At the r2SCAN level, an O atom (bonded to 4 In at 2.12 to 2.30 Å) (the higher in coupling of 2 such) in a-InGaZnO (In:Ga:Zn = 10:1:1) (non-defective cell, melt-quench realization 7) (remark: such values missed their lab check; a learned potential made the glass) shows an electric quadrupole coupling constant C_Q of the O-17 nucleus of 1.41 MHz and an EFG asymmetry parameter η of 0.85.
According to harmonic transition-state theory on r²SCAN+rVV10//rev-vdW-DF2, the reaction Ru(Me-amd)2(CO)2* → Ru(Me-amd)2(CO)* + CO* on Al-terminated RuAl(100) precovered with 4.3 C2H5 per nm² (1.61 nm² cell, Me-amd: N,N'-dimethylacetamidinate) (remark: the same calculation in rev-vdW-DF2 missed its lab check on clean surfaces' barriers; may be too fast, as any rise to the separated fragments isn't counted) has a log10(k_1/s⁻¹), forward step, T = 200 °C of -9.7, a log10(k_1/s⁻¹), forward step, T = 300 °C of -6.7, a log10(k_1/s⁻¹), forward step, T = 400 °C of -4.5 and a log10 γ (reaction probability per gas-phase collision with the surface, no blocking by the layer, 300 °C) of -17.3.
At the HSE06 level, the Zr_Al-Cl_O associate in corundum (Al2O3) (lowest-energy structure taken separately for each charge) (remark: the pair may not be bound; not checked against measurements) shows a minimum eigenvalue of the elastic dipole tensor P(q = +2), electron chemical potential at the VBM (positive for a defect that expands the host) of 25.2 eV, a second-largest principal value of the elastic dipole tensor P_ij at q = +2 with the Fermi level at the valence band edge (positive sign for expansion) of 33.1 eV and a highest elastic dipole principal value for the defect with charge +2, Fermi level at the top of the valence band (expansion positive) of 43.4 eV.
At the r2SCAN level, Hf diffusion by exchange with a vacancy in hexagonal TaSi2 (space group P6_222) (occupying the Ta lattice site, associated with a missing Ta atom) shows a Bader charge on Hf at the saddle point of 1.34 e, a magnetic moment of Hf at the transition state of 0 μB, a relaxation volume at the saddle point of 8.4 Å3, a shortest Hf-Si interatomic distance at the saddle point of 2.62 Å and a shortest Hf-Ta interatomic distance at the saddle point of 3.25 Å.
According to r²SCAN with HSE06 band edges, an Au_W center in monoclinic WO3 (space group P2_1/c) (best-case growth conditions for incorporation, μ_Au = 0 eV and μ_W = -5.96 eV with the elemental standard states as zero) (remark: not checked against measurements) has a formation energy in the 0 charge state with the Fermi level at the valence band maximum of 6.47 eV, a formation energy in the -1 charge state with the Fermi level at the valence band maximum of 7.89 eV, a formation energy in the -2 charge state with the Fermi level at the valence band maximum of 9.83 eV, a formation energy in the -3 charge state with the Fermi level at the valence band maximum of 11.65 eV and an E_form (E_F at midgap) of 6.34 eV.
According to ωB97X-D3(BJ), the gas-phase proton-transfer reaction Al(CH3O)F2 + CH3OH → Al(CH3O)2F + HF has a length of the reacting Al–F bond in the first reactant of 1.64 Å, a Mayer bond order in reactant 1 of the Al–F bond involved in the reaction of 1.13, a q_Hirshfeld(Al) in the first reactant of 0.80 e, a length of the hydrogen–oxygen bond that reacts in the second reactant of 0.96 Å and a Mayer bond order in reactant 2 of the H–O bond involved in the reaction of 0.98.
At the HSE06 on r²SCAN geometries level, an O atom (bonded to 4 Zn; 3.26 Å from the defect) (the lower in coupling of 2 such) at an O vacancy with one H 3.5 Å away (charge -1; as H on metal; the missing O was bonded to 1 In and 3 Zn; the metals nearest to the vacant site are Zn at 1.5 Å, Zn at 2.0 Å, Zn at 2.1 Å, In at 2.1 Å and In at 3.5 Å) in amorphous InZnO_x (In/Zn = 1/3) (remark: such values missed their lab check; a learned potential made the glass; it may ionize in a larger cell; metals trap two of the electrons, and in HSE06 such forms are almost never as stable as charge +1) shows an electric quadrupole coupling constant C_Q of the O-17 nucleus of -1.83 MHz.
At the G0W0@ωB97X-D3(BJ)//ωB97X-D3(BJ) level, gaseous GaMe2Ph (name: dimethyl(phenyl)gallium) (remark: not checked against measurements) shows an E_B of occupied level 8 (numbered from the HOMO, degenerate levels grouped) of 14.2 eV, an E_B of occupied level 9 (numbered from the HOMO, degenerate levels grouped) of 14.8 eV, an E_B of occupied level 10 (numbered from the HOMO, degenerate levels grouped) of 15.3 eV, an E_B of occupied level 11 (numbered from the HOMO, degenerate levels grouped) of 17.0 eV, an E_B of occupied level 12 (numbered from the HOMO, degenerate levels grouped) of 19.3 eV and an E_B of occupied level 13 (numbered from the HOMO, degenerate levels grouped) of 21.8 eV.
According to r2SCAN, an O atom (bonded to 3 Zn; to 1 In and 3 Zn without the defect; 2.67 Å from the defect) at interstitial H (charge -1; as a hydroxyl; nearest metals Zn at 2.5 Å, Zn at 2.5 Å, In at 2.7 Å, Zn at 2.7 Å and Zn at 2.8 Å) in a-InGaZnO (In:Ga:Zn = 1:1:4) (remark: not checked against measurements; a learned potential made the glass; metals trap two of the electrons, and in HSE06 such forms are almost never as stable as charge +1; includes a lasting rearrangement of the glass; without the cell's charged background, about 0.2 eV higher per unit of positive charge; with the core hole its sign may differ) has an initial-state ΔBE(O 1s) vs. the O mean in the defect-free film of -0.61 eV and an O 1s binding energy shift without final-state effects, relative to the same atom in the absence of the defect of -0.70 eV.
According to HSE06, a Cr_Al center in wurtzite AlN (space group P6_3mc) (charge +1, spin 1, about C3v symmetry, nucleus: N with 1 Cr at 1.89 Å and 3 Al at 1.93 Å, 1.89 Å from the atom with the most spin) has a ¹⁴N HFC principal value A_ii (lowest in magnitude) of -2.60 MHz, a principal component of A(¹⁴N) with the second-largest magnitude of -2.60 MHz, a largest-magnitude principal component of the nitrogen-14 hyperfine interaction of -6.21 MHz and a core contribution to A_iso(¹⁴N) of 0.48 MHz.
At the TASK level, N vacancy close to the GaN(0001)/Al2O3 interface (distance from interface 1 4.1 Å, within GaN, (0001) Ga-face in contact with Al2O3) (remark: one site in one model; a metastable level in HSE06; the same calculation in HSE06 missed its lab check) shows a (+3/+2) charge transition level above the VBM of GaN of 0.03 eV.
At the harmonic transition-state theory on optB88-vdW//rev-vdW-DF2 level, HCOOH* → COOH* + H* on Ru(0001) precovered with 2.9 PF3/nm² (surface cell area 1.02 nm²) (remark: the same calculation in rev-vdW-DF2 missed its lab check on clean surfaces' barriers) shows a log10(k_1/s⁻¹), forward step, T = 200 °C of 8.4, a log10(k_1/s⁻¹), forward step, T = 300 °C of 9.1, a log10(k_1/s⁻¹), forward step, T = 400 °C of 9.6 and a lg(k_rev/s⁻¹) at 300 °C, site-normalised, unit coverages of 4.2.